{"compound": "Al1 As2 Ga2 Sb1", "space_group": "P3m1, trigonal", "system": "Al-site Cd (Cd(Al)), 1 in 4", "method": "r2SCAN meta-GGA", "lattice constant a [Å]": 4.123, "lattice constant c [Å]": 10.24, "mean distance from the doped site to its 4 nearest neighbours [Å]": 2.640, "change in volume per atom [%]": 1.278}
{"compound": "Ag2 Ga1 In1 Te4", "space_group": "I-4, tetragonal", "system": "Ga-site Sn (Sn(Ga)), 1 in 4", "method": "HSEsol", "remark": "doubtful", "net spin moment of the cell [μB]": 1}